Computed values

GGA-PBEsol gives an Al dopant on a B site (AlB) in hexagonal rhenium diboride (1/16 substitution) a substitution energy of 3.42 eV.